Calculated properties

SevenNet-l3i5 (machine-learned potential) predicts that NaLiY2F8 [Cmcm] has an energy of formation of -3.8 eV/atom.

DFT (r2SCAN) predicts that La2Cu3Pd3Ni4 [Cmmm] has an energy of formation of -0.4 eV/atom.

PET-OMat-S (machine-learned potential) predicts that Sr2Pt2SbAs3 [Amm2] has an energy of formation of -0.8 eV/atom.

hybrid DFT (HSE06) gives CrIr5 [P-62m] (remark: doubtful: it includes the strain energy of another functional's geometry) an energy of formation of 0.1 eV/atom.

DFT (PBEsol) gives Lu2V3O8 [C2/m] an energy of formation of -2.9 eV/atom.

DFT-LDA predicts that NbNiSi [P4/nmm] (remark: doubtful: it includes the strain energy of another functional's geometry) has an energy of formation of -0.8 eV/atom.

DFT (PBEsol) predicts that RbKScSbTe4 [P2/m] has an energy of formation of -0.9 eV/atom.

SCAN predicts that Mg2AgInSe4 [I-42m] (remark: doubtful: it includes the strain energy of another functional's geometry) has an energy of formation of -1.0 eV/atom.